Simulation summary

Calculations on an interstitially incorporated O₂ molecule in amorphous indium-zinc oxide (In:Zn molar ratio of 1:3) (charge -2, as a peroxide ion, with O bonded to Zn at 1.91 Å, Zn at 2.10 Å, and O bonded to Zn at 2.17 Å, In at 2.26 Å, In at 2.34 Å) with r²SCAN (remark: a learned potential made the glass) yield an O–O bond distance of 1.476 Å, a wavenumber of the highest harmonic normal mode of the defect in a frozen host of 877 1/cm and a ⟨q_Bader⟩ of those O atoms of -0.71 e.

With r2SCAN+rVV10//PBE0-D3(BJ), we obtain for the gas-phase reaction RhO2 → Rh + O2 (remark: not checked against measurements; spin-orbit coupling is treated only roughly; a ground state's spin is unsure) a reaction enthalpy at 298 K of 380.8 kJ/mol.

With PBE0-D3(BJ)//ωB97X-D3(BJ), we obtain for gaseous MnI(CO)4 (name: tetracarbonyliodomanganese) (remark: not checked against measurements; the double hybrid and the other functionals disagree) a vertical ionization energy of 8.56 eV.

With HSE06 on r2SCAN geometries, we obtain for a PKA on the Mo sublattice of MoS₂ (molybdenum disulphide) (2H polytype, bonded to 6 S, 150-atom cell at 0 K, at r2SCAN+rVV10's lattice, kicked about 3° off the line of one of its bonds, towards that neighbour, 3° from pointing at a bonded neighbour, 130° from the c axis, on a line that passes 0.1 Å from the S atom 2.4 Å ahead, one trajectory after a recoil of 17.2 eV) (remark: not checked against measurements) a max. PE over trajectory frames (perfect lattice taken as zero) of 15.42 eV.